According to optB86b-vdW on r2SCAN geometries, Re migration by the vacancy mechanism in NbB2 [P6/mmm] (on Nb's site, paired with a vacancy of Nb) (remark: not checked against measurements; activation energies built on it missed their lab check) has an activation energy for migration within the (001) plane of 5.05 eV, an upper bound on the 3D migration barrier of 7.88 eV and a peak energy of the highest impurity–vacancy exchange step, measured from the most strongly bound impurity–vacancy pair of 4.20 eV.
At the optB86b-vdW on r2SCAN geometries level, interstitial In (Inᵢ) diffusion in TiN [Fm3̄m] (remark: not checked against measurements) shows a 3D migration barrier of 1.41 eV, a formation energy of the highest transition state for In migration, referenced to bulk In of 15.78 eV, a ΔE (true interstitial − most stable form, on a host atom's site) of 1.02 eV and an activation energy for migration as a true interstitial, with no stop on a host atom's site of 0.38 eV.
At the PBEsol level, diffusion of the pair of substitutional Sn and a vacancy on Si sites in bulk tetragonal MoSi2 (remark: the same calculation in r2SCAN missed its lab check) shows an activation energy for migration of 0.86 eV.
At the optB86b-vdW on r2SCAN geometries level, Ir migration by the interstitial mechanism in TiB2 [P6/mmm] (remark: not checked against measurements) shows an activation energy for migration within the (001) plane of 1.63 eV, an upper bound on the 3D migration barrier of 2.80 eV, a ΔE (true interstitial − most stable form, on a host atom's site) of 1.20 eV and an activation energy for migration as a true interstitial, with no stop on a host atom's site of 0.42 eV.
According to PBEsol on r2SCAN geometries, Bi diffusion by exchange with a vacancy in TaSi₂ [P6₂22] (on the Si sublattice, in a pair with one Si vacancy) (remark: not checked against measurements; activation energies built on it missed their lab check) has an energy barrier for migration parallel to [001] of 1.49 eV, an upper bound on the 3D migration barrier of 1.54 eV and a peak energy of the highest impurity–vacancy exchange step, measured from the most strongly bound impurity–vacancy pair of 0.57 eV.
According to PBEsol on r2SCAN geometries, Y diffusion by exchange with a vacancy in WSi₂ [I4/mmm] (on the W sublattice, in a pair with one W vacancy) (remark: not checked against measurements; an upper bound; activation energies built on it missed their lab check) has an activation energy for migration within the (001) plane of 6.11 eV, an upper bound on the 3D migration barrier of 9.56 eV and a peak energy of the highest impurity–vacancy exchange step, measured from the most strongly bound impurity–vacancy pair of 5.88 eV.
According to PBEsol, migration of the Ni(Be)–Vac(Be) pair in wurtzite BeO (path: the lowest for long-range travel within one plane, charge -2) (remark: not checked against measurements) has a migration energy barrier of 1.64 eV.
According to r2SCAN, Ti migration by the vacancy mechanism in Hf [P63/mmc] (on Hf's site, paired with a vacancy of Hf) (remark: not checked against measurements) has a 3D migration barrier of 0.92 eV, a peak energy of the highest impurity–vacancy exchange step, measured from the most strongly bound impurity–vacancy pair of 0.92 eV and a vacancy–solute binding energy, positive for attraction of 0.01 eV.
According to PBEsol on r2SCAN geometries, Hf diffusion by exchange with a vacancy in TaC [Fm3̄m] (on the Ta sublattice, in a pair with one Ta vacancy) (remark: not checked against measurements; activation energies built on it missed their lab check) has a 3D migration barrier of 5.72 eV and a peak energy of the highest impurity–vacancy exchange step, measured from the most strongly bound impurity–vacancy pair of 5.68 eV.
At the rev-vdW-DF2 level, diffusion of the interstitial N along the coincidence interface of C54 TiSi2(001) with two sheets of graphene (matched at 1:4 surface cells, rotated by 0.1°, graphene strained by -2.8% and -3.4%, with a the shortest axis and c the longest) (remark: the same calculation in r2SCAN missed its lab check; an idealized interface) shows a migration activation energy Ea,m parallel to [110] of 1.68 eV, an Em in the plane, perpendicular to [110] of 1.68 eV, a minimum migration barrier over directions, relative to the bulk value of 0.81 eV and a migration barrier in the easiest direction minus the bulk's, plus the segregation energy of -0.89 eV.
According to optB86b-vdW on r2SCAN geometries, Zr diffusion by exchange with a vacancy in AlMo₃ [Pm3̄n] (on the Mo sublattice, in a pair with one Mo vacancy) (remark: not checked against measurements; an upper bound; activation energies built on it missed their lab check) has a 3D migration barrier of 3.81 eV and a peak energy of the highest impurity–vacancy exchange step, measured from the most strongly bound impurity–vacancy pair of 3.15 eV.
At the r2SCAN level, diffusion of the pair of substitutional P and a vacancy on Al sites along the Σ3 (112)[1-10] symmetric tilt grain boundary in L12 Al3Sc (remark: not checked against measurements) shows a migration activation energy Ea,m parallel to [11̄0] of 1.45 eV, a migration activation energy Ea,m parallel to [111̄] of 1.75 eV, a minimum migration barrier over directions, relative to the bulk value of 0.16 eV and a migration barrier in the easiest direction minus the bulk's, plus the segregation energy of -1.39 eV.
At the PBEsol on r2SCAN geometries level, interstitial Zn (Znᵢ) diffusion in HfC [Fm3̄m] (remark: not checked against measurements) shows a 3D migration barrier of 1.72 eV and a formation energy of the highest transition state for Zn migration, referenced to bulk Zn of 8.11 eV.
At the optB86b-vdW on r2SCAN geometries level, Mn diffusion by exchange with a vacancy in NbSi₂ [P6₂22] (on the Nb sublattice, in a pair with one Nb vacancy) (remark: not checked against measurements; an upper bound; a lower path may be missing; activation energies built on it missed their lab check) shows a 3D migration barrier of 4.74 eV and a peak energy of the highest impurity–vacancy exchange step, measured from the most strongly bound impurity–vacancy pair of 4.15 eV.
According to r2SCAN, Zr migration by the vacancy mechanism in TaN [P-62m] (on Ta's site, paired with a vacancy of Ta) (remark: not checked against measurements; activation energies built on it missed their lab check) has an activation energy for migration within the (001) plane of 3.58 eV, an upper bound on the 3D migration barrier of 4.06 eV and a peak energy of the highest impurity–vacancy exchange step, measured from the most strongly bound impurity–vacancy pair of 2.73 eV.
At the r2SCAN level, diffusion of N interstitials along the Σ5 (310) symmetric tilt boundary with [001] tilt axis in CsCl-type RuAl (remark: not checked against measurements) shows a migration activation energy Ea,m parallel to [001] of 0.99 eV, a migration activation energy Ea,m parallel to [13̄0] of 2.33 eV, a minimum migration barrier over directions, relative to the bulk value of -0.98 eV and a migration barrier in the easiest direction minus the bulk's, plus the segregation energy of -1.63 eV.
According to optB86b-vdW on r2SCAN geometries, Fe migration by the vacancy mechanism in Ti5Si3 [P63/mcm] (on Ti's site, paired with a vacancy of Ti) (remark: not checked against measurements; a lower path may be missing; activation energies built on it missed their lab check) has an energy barrier for migration parallel to [001] of 2.59 eV, an upper bound on the 3D migration barrier of 2.62 eV and a peak energy of the highest impurity–vacancy exchange step, measured from the most strongly bound impurity–vacancy pair of 2.59 eV.
At the r2SCAN level, Os diffusion by exchange with a vacancy in Ta₂C [P3̄m1] (on the Ta sublattice, in a pair with one Ta vacancy) (remark: not checked against measurements; activation energies built on it missed their lab check) shows an activation energy for migration within the (001) plane of 3.42 eV, an upper bound on the 3D migration barrier of 3.93 eV and a peak energy of the highest impurity–vacancy exchange step, measured from the most strongly bound impurity–vacancy pair of 3.42 eV.
According to PBEsol on r2SCAN geometries, interstitial Ti (Tiᵢ) diffusion in Nb₄N₃ [I4/mmm] (remark: not checked against measurements) has an activation energy for migration within the (001) plane of 2.10 eV, a 3D migration barrier of 3.38 eV and a formation energy of the highest transition state for Ti migration, referenced to bulk Ti of 7.53 eV.
At the r2SCAN level, diffusion of the interstitial N along the coincidence interface of Si-terminated NiSi2(111) with Ti-terminated TiN(111) (7:12 heterointerface supercell, azimuthal angle 10.9°, misfit strain of -2.8% and -2.8% accommodated in TiN) (remark: this method missed its lab check; an idealized interface) shows a migration activation energy Ea,m parallel to [1̄01] of 1.42 eV, a migration activation energy Ea,m parallel to [12̄1] of 1.42 eV, a minimum migration barrier over directions, relative to the bulk value of 1.00 eV and a migration barrier in the easiest direction minus the bulk's, plus the segregation energy of -1.28 eV.
According to optB86b-vdW on r2SCAN geometries, interstitial Ir (Irᵢ) diffusion in VN [P6̄m2] (remark: not checked against measurements; a lower path may be missing) has an energy barrier for migration parallel to [001] of 0.93 eV, an upper bound on the 3D migration barrier of 1.21 eV and a formation energy of the highest transition state for Ir migration, referenced to bulk Ir of 14.13 eV.
According to r2SCAN, diffusion of the pair of substitutional S and a vacancy on Co sites along the coincidence interface of Si-terminated CoSi2(111) with Ta-terminated WC-type TaN(0001) (7:12 heterointerface supercell, azimuthal angle 10.9°, misfit strain of -2.2% and -2.2% accommodated in TaN) (remark: this method missed its lab check; an idealized interface; the defect's lowest form includes an antisite, and might come apart; a path might leave an antisite behind; a lower path may exist) has a migration activation energy Ea,m parallel to [1̄01] of 3.67 eV, a migration activation energy Ea,m parallel to [12̄1] of 3.67 eV, a minimum migration barrier over directions, relative to the bulk value of 1.26 eV and a migration barrier in the easiest direction minus the bulk's, plus the segregation energy of -0.06 eV.
At the r2SCAN level, diffusion of the pair of substitutional Ru and a vacancy on Ti sites along the (011) twin boundary in C54 TiSi2 (with a the shortest axis and c the longest) (remark: not checked against measurements) shows a migration activation energy Ea,m parallel to [011̄] of 4.12 eV.
At the RPBE on r2SCAN geometries level, Zn diffusion by exchange with a vacancy in ZrC [Fm3̄m] (on the Zr sublattice, in a pair with one Zr vacancy) (remark: not checked against measurements; a lower path may be missing; activation energies built on it missed their lab check) shows a 3D migration barrier of 4.15 eV and a peak energy of the highest impurity–vacancy exchange step, measured from the most strongly bound impurity–vacancy pair of 3.14 eV.
According to r2SCAN, interstitial Zn (Znᵢ) diffusion in MoC [P6̄m2] (remark: not checked against measurements) has an activation energy for migration within the (001) plane of 2.20 eV, an upper bound on the 3D migration barrier of 4.86 eV and a formation energy of the highest transition state for Zn migration, referenced to bulk Zn of 8.77 eV.
According to PBEsol, migration of the S(O)–Vac(O) pair in anatase (TiO₂) (path: the lowest for long-range travel, charge +2) (remark: not checked against measurements) has a migration energy barrier of 1.89 eV.
According to PBEsol on r2SCAN geometries, Co migration by the vacancy mechanism in Pd2Si [P-62m] (on Pd's site, paired with a vacancy of Pd) (remark: not checked against measurements; a lower path may be missing; activation energies built on it missed their lab check) has an activation energy for migration within the (001) plane of 1.75 eV, an upper bound on the 3D migration barrier of 1.87 eV and a peak energy of the highest impurity–vacancy exchange step, measured from the most strongly bound impurity–vacancy pair of 1.87 eV.
According to PBEsol, diffusion of the pair of substitutional P and a vacancy on Al sites along the Σ5 (310)[001] symmetric tilt grain boundary in θ-CuAl2 (remark: not checked against measurements) has a migration activation energy Ea,m parallel to [001] of 1.46 eV, a migration activation energy Ea,m parallel to [13̄0] of 2.08 eV, a minimum migration barrier over directions, relative to the bulk value of 0.63 eV and a migration barrier in the easiest direction minus the bulk's, plus the segregation energy of -0.73 eV.
At the PBEsol level, diffusion of the pair of substitutional W and a vacancy on Ni sites along the Σ5 (310)[001] symmetric tilt grain boundary in CsCl-type NiAl (remark: not checked against measurements; a lower path may exist) shows a migration activation energy Ea,m parallel to [001] of 2.29 eV.
According to PBEsol on r2SCAN geometries, interstitial Ta (Taᵢ) diffusion in Ni₂Si [Pnma] (lattice constants ordered as b < a < c) (remark: not checked against measurements; the whole cell distorts, so it may depend on the cell's size) has an energy barrier for migration parallel to [010] of 1.71 eV, a 3D migration barrier of 2.30 eV and a formation energy of the highest transition state for Ta migration, referenced to bulk Ta of 5.69 eV.
At the HSE06 level, Cd migration by the vacancy mechanism in CaF2 [Fm-3m] (path: the lowest for long-range travel, on Ca's site, paired with a vacancy of Ca, charge -2) (remark: not checked against measurements) shows a migration energy barrier of 2.01 eV.
According to r2SCAN, Sn diffusion by exchange with a vacancy in NbN [P6̄m2] (on the N sublattice, in a pair with one N vacancy) (remark: not checked against measurements; an upper bound; activation energies built on it missed their lab check) has an activation energy for migration within the (001) plane of 4.12 eV, an upper bound on the 3D migration barrier of 4.93 eV and a peak energy of the highest impurity–vacancy exchange step, measured from the most strongly bound impurity–vacancy pair of 3.11 eV.